{"compound": "amorphous HfO2 film surface with an areal OH density of 6.7/nm²", "system": "(cyclopentadienyl)trimethoxohafnium adsorbed on a full inhibitor layer of (dimethylamino)trimethylsilane (bound by SiMe3(NMe2) + H* → SiC3H9* + C2H7N; 2.5 per nm²), less one molecule per cell,, 10 Pa gas pressure, 1.19 nm² cell", "method": "transition-state theory on ωB97M-V//r2SCAN+rVV10", "remark": "not checked against measurements; one patch of a glass that a learned potential made; with estimated vibrations", "log10 of the equilibrium fractional coverage by the intact molecule at 250 °C, ignoring reactions": -2.5}
{"compound": "O-terminated TiN(111) with 1 ML O on the sites of the next N layer and H on 1/3 of the O atoms", "system": "bis(acetylacetonato)dioxomolybdenum adsorbed, 1.62 nm² of surface per supercell", "method": "r2SCAN+rVV10", "remark": "includes a rearrangement of the surface", "minimum O(molecule)–Ti(surface) distance [angstrom]": 1.75, "minimum O(molecule)–H(surface) distance [angstrom]": 1.67, "relative lengthening of the molecule's most elongated Mo-O bond upon adsorption [%]": 15, "total Bader charge of the adsorbed molecule [e]": -0.57}
{"compound": "bare Cu(111)", "system": "bis(ethylcyclopentadienyl)ruthenium adsorbed on a full inhibitor layer of 1-hexene (bound by BuCHCH2 → C6H11* + ½ H2; 2.7 per nm²), 1.48 nm² cell", "method": "r2SCAN+rVV10", "d(C_mol···H_inh), shortest [angstrom]": 2.55, "precursor Ru height relative to the top of the undisturbed layer (highest heavy atom) [angstrom]": 1.5, "total Bader charge of the adsorbed molecule [e]": 0.00}
{"compound": "bare Ru(0001)", "system": "reaction SiH2(NEt2)2 → SiH(NEt2)2* + H* (SiH2(NEt2)2 = bis(diethylamino)silane) at a full inhibitor layer of butanethiol (bound by BuSH → C4H9S* + ½ H2; 5.7 per nm²), 1.57 nm² cell", "method": "rev-vdW-DF2//r2SCAN+rVV10", "remark": "not checked against measurements; a surface atom is drawn up, over an unknown barrier; from a constrained structure, not a true saddle; the inhibitors move aside, over an unknown barrier", "ΔETS (vs. separated reactants) [eV]": 5.67, "Ea from the adsorbed state [eV]": 6.19}
{"compound": "methylated a-SiO2 (SiOCH model) with 2.8 Si-CH3 and 1.4 OH per nm²", "system": "reaction O-[C3H9Si]* + Cu(hfac)2 → O-Cu(hfac)* + [C3H9Si]hfac (Cu(hfac)2 = bis(hexafluoroacetylacetonato)copper) at a full inhibitor layer of (dimethylamino)trimethylsilane (bound by SiMe3(NMe2) + H* → SiC3H9* + C2H7N; 0.7 per nm²), 1.45 nm² of surface per supercell", "method": "optB88-vdW//r2SCAN+rVV10", "remark": "not checked against measurements; an unconfirmed saddle; crowded by its periodic images; one patch of a glass that a learned potential made; the slab may have a lower form", "Ea from the adsorbed state [eV]": 2.07}
{"compound": "W(110) with a (2×1) overlayer of 0.5 ML O in threefold hollow sites", "system": "reaction Ru(EtCp)2 → C14H17Ru* + H* (by C-H scission, on the surface's metal atoms; Ru(EtCp)2 = bis(ethylcyclopentadienyl)ruthenium) at a full inhibitor layer of (dimethylamino)trimethylsilane (bound by SiMe3(NMe2) → SiC3H9* + C2H6N*; 1.2 per nm²), less one molecule per cell,, 10 Pa gas pressure, 1.70 nm² cell", "method": "transition-state theory on rev-vdW-DF2//r2SCAN+rVV10", "remark": "not checked against measurements; assumes that the H is carried off; with estimated vibrations", "log₁₀ of the net reaction rate per surface site (s⁻¹) at 150 °C, side reactions ignored": 2.2, "log₁₀ of the net reaction rate per surface site (s⁻¹) at 250 °C, side reactions ignored": 1.6, "log₁₀ of the net reaction rate per surface site (s⁻¹) at 350 °C, side reactions ignored": 1.2}
{"compound": "amorphous Al2O3 with 7.2 OH per nm²", "system": "reaction C8H11O2Si* + H2 → C8H12O2Si + H* at a full inhibitor layer of trimethoxy(phenyl)silane (bound by SiPh(OMe)3 + H* → SiC8H11O2* + CH4O; 1.8 per nm²), 1.11 nm² cell, gas at 10 Pa", "method": "transition-state theory on rev-vdW-DF2//r2SCAN+rVV10", "remark": "r2SCAN+rVV10 missed its lab check on layers' densities and losses; a higher saddle may lie on the way; one patch of a glass that a learned potential made; the slab has a lower form", "Arrhenius activation energy for reaction from the adsorbed state (250 °C) [eV]": 1.95, "log10 of the rate constant from the adsorbed state in s⁻¹ at 250 °C": -8.2, "log10 of the reactive sticking probability at 250 °C": -22.0}